Zr2Nb4C3 (#164) / LDA (VWN) / calculated band gap E_g: 0.0 eV
Ti2Rh4SiGe (Cmmm) / OFR2 / formation energy: -0.8 eV atom⁻¹
K3BAsP (Cc) / HISS / calculated band gap E_g: 2.5 eV
LaAu2Ge2 (#139) / HSE06 / lowest optical-branch frequency at the BZ center (negative for an imaginary mode): 30.42 1/cm
TaCr2 (#227) / r2SCAN (remark: without LO-TO splitting) / highest phonon wavenumber at q = 0 (without LO–TO splitting): 417 1/cm
TiIr2Al (#225), on the lattice of TiCo2Al / PBEsol / calculated band gap E_g: 0.0 eV
L21 TiRu2Ge / LDA / lowest optical-branch frequency at the BZ center (negative for an imaginary mode): 212.8 1/cm
LaIrGa3 (#107) / optB88-vdW / volume: 20 Å³ per atom
In3GaNP2As (#6) / HSE03 / calculated band gap E_g: 0.0 eV
Cu2InGaS4 (I-42m) / HSE06 / electron effective mass m*: 0.17 mₑ
As4S7 (P-1) / r2SCAN+D3(BJ) / volume: 24 Å³ per atom
ZnAlB4 (#71) / r2SCAN / λ_e-ph: 0.390 / mean free path l_e of conduction electrons at room temperature: 24.56 nm